DFT results

The reaction N-W(NtBu)2(NMe2)* + NH3 + NH3 → N-W(NtBu)2(NH2)* + HNMe2 + NH3 (co-reactant's ligand exchange; following N-H* + W(NtBu)2(NMe2)2 → N-W(NtBu)2(NMe2)* + HNMe2; the grafted W is bonded to one NH of the surface) on β-Si3N4(0001) surface with 6.0 NH2/nm² and 6.0 NH/nm² (1.50 nm² surface cell) was studied in transition-state theory on HSE06-D3(BJ)//r²SCAN+rVV10 (remark: r2SCAN+rVV10 missed its lab check on barriers; a higher saddle may lie on the way), where its log10 k for the surface reaction of the adsorbed reactant (k in s⁻¹, 100 °C) equals -15.7, its log10 k for the surface reaction of the adsorbed reactant (k in s⁻¹, 200 °C) equals -10.3, its log10 k for the surface reaction of the adsorbed reactant (k in s⁻¹, 300 °C) equals -6.9 and its log10 k for the surface reaction of the adsorbed reactant (k in s⁻¹, 400 °C) equals -4.4. The etch step (*O)2SiF2 + CF3(g) → (*O)SiF2• + *OCF3 (CF3• breaking the Si-O back bond, from the O side; once the site has reacted with 1 HF) on F-covered amorphous SiO2 (4.1 F atoms/nm²) (initial bond lengths at one Si site: Si–F 1.56 and 1.57 Å, Si–O 1.60 and 1.60 Å, cell area 1.45 nm²) was studied in transition-state theory on ωB97M-V//r²SCAN+rVV10 (remark: r2SCAN+rVV10 missed its lab check on barriers; one patch of a glass that a learned potential made; one site of one small amorphous model; semilocal DFT tends to lower or remove radicals' barriers; the surface is metastable, as it has a lower form), where its log10 k (k in s⁻¹) at 25 °C, starting from the adsorbed state equals -49.8, its log10 k (k in s⁻¹) at 250 °C, starting from the adsorbed state equals -23.3 and its log10 k (k in s⁻¹) at 600 °C, starting from the adsorbed state equals -9.2.